Relaxed structures from a DFT study of gaseous RuH(iPr-amd)(CO)2; name: dicarbonyl(N,N'-diisopropylacetamidinato)hydridoruthenium

They can include metastable forms and fragments. An ion may have rearranged or come apart. Learned potentials proposed many of the starting structures.

The neutral form of RuH(iPr-amd)(CO)2 (10 C, 18 H, 2 N, 2 O and 1 Ru atoms, singlet), relaxed in ωB97X-D3(BJ):
33
pbc="F F F"
Ru 1.504 -0.108 0.785
H 1.951 -0.523 -0.629
C 0.566 3.546 0.279
C -0.152 2.475 -0.54
C 0.429 2.363 -1.952
N -0.066 1.202 0.154
C -0.95 0.213 0.063
C -2.283 0.281 -0.632
N -0.476 -0.882 0.656
C -1.078 -2.199 0.55
C -0.855 -2.965 1.853
C -0.51 -2.961 -0.651
H 1.637 3.308 0.37
H 0.478 4.533 -0.202
H 0.142 3.609 1.292
H -1.212 2.774 -0.619
H 0.387 3.328 -2.482
H 1.482 2.04 -1.898
H -0.121 1.615 -2.546
H -3.076 -0.102 0.027
H -2.265 -0.349 -1.534
H -2.537 1.305 -0.93
H -2.168 -2.087 0.406
H -1.319 -3.963 1.811
H 0.223 -3.099 2.037
H -1.28 -2.414 2.705
H 0.579 -3.085 -0.535
H -0.686 -2.411 -1.589
H -0.965 -3.961 -0.744
C 2.508 -1.578 1.353
O 3.112 -2.504 1.657
C 3.033 0.969 0.77
O 3.969 1.63 0.718

The cation of RuH(iPr-amd)(CO)2 (10 C, 18 H, 2 N, 2 O and 1 Ru atoms, charge +1, doublet), relaxed in ωB97X-D3(BJ):
33
pbc="F F F"
Ru 1.474 -0.116 0.81
H 2.017 -0.477 -0.581
C 0.647 3.45 0.375
C -0.166 2.496 -0.492
C 0.282 2.513 -1.96
N -0.021 1.133 0.006
C -0.952 0.176 -0.103
C -2.324 0.288 -0.688
N -0.4 -0.943 0.391
C -1.04 -2.251 0.405
C -0.888 -2.867 1.795
C -0.386 -3.105 -0.688
H 1.725 3.26 0.265
H 0.457 4.487 0.063
H 0.373 3.358 1.437
H -1.231 2.775 -0.434
H 0.199 3.535 -2.357
H 1.331 2.19 -2.041
H -0.337 1.848 -2.581
H -3.083 0.027 0.065
H -2.428 -0.412 -1.531
H -2.527 1.301 -1.053
H -2.11 -2.127 0.176
H -1.397 -3.841 1.825
H 0.173 -3.032 2.036
H -1.332 -2.224 2.569
H 0.689 -3.23 -0.487
H -0.504 -2.647 -1.682
H -0.855 -4.099 -0.706
C 2.508 -1.587 1.428
O 3.119 -2.488 1.749
C 3.027 0.98 0.97
O 3.959 1.627 1.02

The anion of RuH(iPr-amd)(CO)2 (10 C, 18 H, 2 N, 2 O and 1 Ru atoms, charge -1, doublet), relaxed in ωB97X-D3(BJ):
33
pbc="F F F"
Ru 1.67 -0.192 0.651
H 3.115 0.236 0.068
C -0.825 -2.227 2.619
C -1.407 -1.238 1.61
C -1.881 0.042 2.313
N -0.399 -0.941 0.621
C -0.639 -0.436 -0.578
C -2.016 -0.276 -1.189
N 0.477 -0.047 -1.18
C 0.519 0.732 -2.394
C 1.797 0.382 -3.159
C 0.471 2.232 -2.074
H 0.057 -1.781 3.106
H -1.565 -2.494 3.394
H -0.492 -3.144 2.109
H -2.287 -1.722 1.137
H -2.615 -0.177 3.109
H -1.012 0.553 2.757
H -2.345 0.737 1.595
H -2.023 -0.631 -2.23
H -2.309 0.787 -1.198
H -2.775 -0.834 -0.625
H -0.346 0.488 -3.044
H 1.899 0.986 -4.077
H 2.666 0.562 -2.506
H 1.801 -0.686 -3.431
H 1.314 2.486 -1.411
H -0.457 2.491 -1.54
H 0.532 2.848 -2.989
C 2.604 -1.052 1.981
O 3.203 -1.51 2.875
C 1.589 1.434 1.507
O 1.678 2.392 2.173

The neutral form of Ru(iPr-amd)(CO)2 (10 C, 17 H, 2 N, 2 O and 1 Ru atoms, doublet), relaxed in ωB97X-D3(BJ):
32
pbc="F F F"
Ru -1.335 0.825 -0.649
C 1.039 2.958 1.403
C 1.61 1.89 0.47
C 2.113 2.501 -0.84
N 0.596 0.895 0.192
C 0.707 -0.424 0.261
C 1.862 -1.19 0.855
N -0.368 -1.002 -0.266
C -0.709 -2.406 -0.145
C -1.318 -2.897 -1.457
C -1.663 -2.625 1.032
H 0.181 3.461 0.93
H 1.795 3.724 1.638
H 0.692 2.507 2.346
H 2.465 1.416 0.982
H 2.874 3.276 -0.655
H 2.553 1.727 -1.488
H 1.275 2.965 -1.386
H 2.268 -1.892 0.112
H 2.669 -0.526 1.186
H 1.518 -1.778 1.719
H 0.211 -2.99 0.039
H -1.568 -3.968 -1.402
H -2.244 -2.343 -1.68
H -0.619 -2.741 -2.293
H -2.584 -2.037 0.881
H -1.944 -3.686 1.133
H -1.204 -2.295 1.978
C -1.749 2.629 -0.967
O -1.971 3.735 -1.179
C -3.05 0.311 -1.216
O -4.103 -0.02 -1.533

The cation of Ru(iPr-amd)(CO)2 (10 C, 17 H, 2 N, 2 O and 1 Ru atoms, charge +1, singlet), relaxed in ωB97X-D3(BJ):
32
pbc="F F F"
Ru -1.259 1.121 0.495
C 1.744 2.762 1.612
C 2.013 1.51 0.782
C 2.546 1.839 -0.612
N 0.766 0.756 0.675
C 0.596 -0.528 0.548
C 1.639 -1.596 0.526
N -0.752 -0.768 0.444
C -1.308 -1.926 -0.262
C -1.386 -1.68 -1.769
C -2.651 -2.329 0.335
H 1.003 3.404 1.106
H 2.663 3.353 1.737
H 1.366 2.503 2.613
H 2.749 0.884 1.314
H 3.487 2.404 -0.542
H 2.738 0.923 -1.192
H 1.823 2.457 -1.17
H 1.73 -2.002 -0.494
H 2.615 -1.202 0.832
H 1.355 -2.421 1.196
H -0.597 -2.749 -0.078
H -1.695 -2.596 -2.292
H -2.132 -0.902 -1.998
H -0.414 -1.365 -2.18
H -3.428 -1.579 0.124
H -2.991 -3.277 -0.108
H -2.575 -2.463 1.424
C -1.115 1.596 -1.268
O -1 1.839 -2.374
C -3.204 1.042 0.349
O -4.327 0.991 0.229

The anion of Ru(iPr-amd)(CO)2 (10 C, 17 H, 2 N, 2 O and 1 Ru atoms, charge -1, singlet), relaxed in ωB97X-D3(BJ):
32
pbc="F F F"
Ru -1.226 0.782 -0.964
C 1.166 2.356 1.476
C 1.744 1.81 0.164
C 1.943 2.934 -0.854
N 0.872 0.814 -0.419
C 0.79 -0.444 -0.002
C 1.722 -1.078 1.011
N -0.22 -1.096 -0.567
C -0.67 -2.4 -0.132
C -1.36 -3.092 -1.309
C -1.625 -2.289 1.065
H 0.154 2.75 1.287
H 1.795 3.161 1.894
H 1.074 1.557 2.229
H 2.742 1.374 0.375
H 2.617 3.715 -0.462
H 2.365 2.532 -1.788
H 0.972 3.393 -1.097
H 2.068 -2.058 0.65
H 2.598 -0.448 1.209
H 1.192 -1.241 1.962
H 0.194 -3.026 0.17
H -1.729 -4.094 -1.029
H -2.212 -2.482 -1.647
H -0.663 -3.191 -2.156
H -2.482 -1.655 0.789
H -1.996 -3.281 1.379
H -1.13 -1.814 1.926
C -1.706 2.524 -1.119
O -1.991 3.661 -1.187
C -2.945 0.328 -1.321
O -4.051 -0.001 -1.534

The neutral form of RuH(iPr-amd)(CO) (9 C, 18 H, 2 N, 1 O and 1 Ru atoms, singlet), relaxed in ωB97X-D3(BJ):
31
pbc="F F F"
Ru -0.187 1.833 -0.33
H -1.635 1.392 -0.651
C 0.213 1.094 3.326
C -0.235 0.051 2.304
C -1.758 -0.106 2.282
N 0.277 0.391 0.988
C 0.64 -0.499 0.058
C 0.845 -1.962 0.344
N 0.753 0.087 -1.119
C 0.914 -0.604 -2.385
C 1.488 0.38 -3.402
C -0.42 -1.185 -2.861
H -0.128 0.82 4.337
H 1.31 1.179 3.336
H -0.206 2.081 3.084
H 0.208 -0.917 2.597
H -2.065 -0.869 1.548
H -2.138 -0.402 3.273
H -2.233 0.844 1.994
H -0.124 -2.444 0.548
H 1.314 -2.473 -0.505
H 1.48 -2.095 1.231
H 1.64 -1.431 -2.268
H 0.79 1.223 -3.544
H 1.646 -0.102 -4.38
H 2.448 0.787 -3.051
H -1.166 -0.38 -2.951
H -0.81 -1.923 -2.143
H -0.316 -1.679 -3.841
C -0.994 3.088 0.741
O -1.552 3.822 1.438

The cation of RuH(iPr-amd)(CO) (9 C, 18 H, 2 N, 1 O and 1 Ru atoms, charge +1, doublet), relaxed in ωB97X-D3(BJ):
31
pbc="F F F"
Ru -0.239 1.718 -0.311
H -1.72 1.361 -0.541
C 0.352 1 3.22
C -0.406 0.048 2.298
C -1.923 0.135 2.462
N -0.039 0.296 0.901
C 0.472 -0.628 0.008
C 0.863 -2.022 0.369
N 0.514 -0.035 -1.15
C 0.933 -0.611 -2.427
C 1.455 0.516 -3.31
C -0.248 -1.35 -3.059
H 0.129 0.757 4.269
H 1.439 0.919 3.071
H 0.051 2.045 3.05
H -0.088 -0.982 2.521
H -2.439 -0.558 1.78
H -2.2 -0.123 3.494
H -2.284 1.155 2.26
H -0.028 -2.592 0.677
H 1.325 -2.533 -0.485
H 1.572 -2.018 1.21
H 1.751 -1.326 -2.235
H 0.654 1.246 -3.516
H 1.802 0.122 -4.276
H 2.3 1.038 -2.834
H -1.088 -0.657 -3.229
H -0.601 -2.169 -2.415
H 0.047 -1.778 -4.028
C -0.947 3.111 0.789
O -1.409 3.917 1.441

The anion of RuH(iPr-amd)(CO) (9 C, 18 H, 2 N, 1 O and 1 Ru atoms, charge -1, doublet), relaxed in ωB97X-D3(BJ):
31
pbc="F F F"
Ru -0.392 1.807 -0.341
H -0.934 2.464 -1.767
C 0.299 1.083 3.374
C -0.086 -0.042 2.412
C -1.594 -0.319 2.482
N 0.305 0.349 1.075
C 0.605 -0.514 0.106
C 0.736 -2.006 0.342
N 0.751 0.082 -1.066
C 0.865 -0.614 -2.328
C 1.487 0.343 -3.346
C -0.506 -1.103 -2.812
H -0.002 0.851 4.411
H 1.386 1.256 3.347
H -0.195 2.015 3.056
H 0.453 -0.96 2.725
H -1.877 -1.146 1.811
H -1.913 -0.577 3.508
H -2.139 0.578 2.148
H -0.249 -2.444 0.564
H 1.151 -2.521 -0.534
H 1.389 -2.202 1.206
H 1.539 -1.491 -2.234
H 0.853 1.241 -3.428
H 1.582 -0.129 -4.339
H 2.484 0.667 -3.007
H -1.192 -0.242 -2.862
H -0.937 -1.832 -2.106
H -0.443 -1.578 -3.807
C -1.378 3.079 0.45
O -2.048 3.904 0.961
